Simulation summary

r²SCAN+rVV10 gives a polar o-phase (Pca21) HfO2 (001) film with 6 layers of metal ions and vacuum on both sides (polar axis c, 1×2 cell, with 2 × (OH⁻ added on the positive face and H⁺ added on the negative face), doped with 1 N for O and 1 F for O per 52 Å² cell, dopants in the outermost cation layer at the polarization's positive face) (remark: not checked against measurements; includes a lasting rearrangement of the host) a closest F···N contact distance of 2.93 Å and a mean per-bond change in bond vector at large distances from the dopants of 0.00 Å.